DFT results

When the transition state in the aqueous oxidation of the Ge-Ge bond of GeH2(GeH3)-GeH3 (a cluster model of germanium) by HO2⁻ (1 further explicit water, etchant at 1 mol/L, one-step oxidation; at this point: 2 Ge-O bonds form, Ge-Ge breaks and O-O breaks) is calculated with ωB97M-V/SMD//B3LYP-D4, the WBI(Ge–Ge_leaving) is 0.70, the IAO partial charge of the central Ge is 0.35 e, the IAO atomic charge on the departing Ge atom is 0.32 e and the forming-bond Ge–O Wiberg index is 0.38.
We ran ωB97M-V/SMD//B3LYP-D4 on the first transition state in the aqueous cleavage of the Ge-Ge bond of Ge(GeH3)3-GeH3 (a cluster model of germanium) by water (helped by H3PO4) (3 further explicit waters, etchant at 1 mol/L, direct path with no adduct; at this point: Ge-O forms and Ge-Ge breaks) and found that its WBI(Ge–Ge_leaving) is 0.07, its IAO partial charge of the central Ge is 0.35 e, its IAO atomic charge on the departing Ge atom is -0.38 e and its forming-bond Ge–O Wiberg index is 0.52.
When the first transition state in the aqueous cleavage of the Ge-Ge bond of Ge(OH)F2-GeH3 (a cluster model of germanium) by OH⁻ (3 further explicit waters, etchant at 1 mol/L, associative path; at this point: Ge-O forms and 2 H transfers) is calculated with ωB97M-V/SMD//B3LYP-D4, the WBI(Ge–Ge_leaving) is 0.91, the IAO partial charge of the central Ge is 1.40 e, the IAO atomic charge on the departing Ge atom is 0.30 e and the forming-bond Ge–O Wiberg index is 0.22.
We ran ωB97M-V/SMD//B3LYP-D4 on the intermediate in the aqueous cleavage of the Ge-Ge bond of Ge(OH)F2-GeH3 (a cluster model of germanium) by HF (3 further explicit waters, etchant at 1 mol/L, associative path; at this point: adduct) and found that its WBI(Ge–Ge_leaving) is 0.91, its IAO partial charge of the central Ge is 1.44 e and its IAO atomic charge on the departing Ge atom is 0.29 e.
When the third intermediate in the aqueous cleavage of the Ge-Ge bond of Ge(OH)3-GeH3 (a cluster model of germanium) by water (helped by H3PO4) (3 further explicit waters, etchant at 1 mol/L, associative path; at this point: adduct) is calculated with ωB97M-V/SMD//B3LYP-D4, the WBI(Ge–Ge_leaving) is 0.90, the IAO partial charge of the central Ge is 1.33 e and the IAO atomic charge on the departing Ge atom is 0.27 e.
When the first transition state in the aqueous cleavage of the Ge-Ge bond of Ge(GeH3)(OH)2-GeH3 (a cluster model of germanium) by HF (2 further explicit waters, etchant at 1 mol/L, direct path with no adduct; at this point: Ge-F forms, Ge-Ge breaks and 2 H transfers) is calculated with ωB97M-V/SMD//B3LYP-D4, the WBI(Ge–Ge_leaving) is 0.05, the IAO partial charge of the central Ge is 1.37 e, the IAO atomic charge on the departing Ge atom is -0.40 e and the forming-bond Ge–F Wiberg index is 0.59.
When the first intermediate in the aqueous cleavage of the Ge-Ge bond of Ge(OH)2F-GeH3 (a cluster model of germanium) by water (3 further explicit waters, in pure water, associative path; at this point: adduct) is calculated with ωB97M-V/SMD//B3LYP-D4, the WBI(Ge–Ge_leaving) is 0.90, the IAO partial charge of the central Ge is 1.37 e and the IAO atomic charge on the departing Ge atom is 0.25 e.
We ran ωB97M-V/SMD//B3LYP-D4 on the intermediate in the aqueous cleavage of the Ge-Ge bond of Ge(SiH3)2(OH)-GeH3 (a cluster model of SiGe) by HF2⁻ (3 further explicit waters, etchant at 1 mol/L, direct path with no adduct; at this point: with the bond broken and a new group on the center) and found that its WBI(Ge–Ge_leaving) is 0.05, its IAO partial charge of the central Ge is 0.86 e, its IAO atomic charge on the departing Ge atom is -0.33 e and its bond order (Wiberg) of the new Ge–F linkage is 0.54.